Simulation summary

Compound; Space group; Method; Result
HfTiN2; R-3m; r²SCAN; "plasma frequency anisotropy ω_p,mid/ω_p,max along the principal axes 1; integrated solar absorptance A_sol of an optically flat surface 21 %; visible light transmittance of a film 200 nm thick 0.00 %; plasmonic figure of merit −ε′/ε″ at 555 nm 2.20; optical reflectivity at a wavelength of 555 nm 76 %; 555 nm reflectivity contrast between light polarizations 2 points"
Tm6Ni2Pb; Immm; r²SCAN; "plasma frequency anisotropy ω_p,mid/ω_p,max along the principal axes 0.99; integrated solar absorptance A_sol of an optically flat surface 44 %; visible light transmittance of a film 10 nm thick 27 %; plasmonic figure of merit −ε′/ε″ at 633 nm 0.09; optical reflectivity at a wavelength of 633 nm 54 %; 633 nm reflectivity contrast between light polarizations 15 points"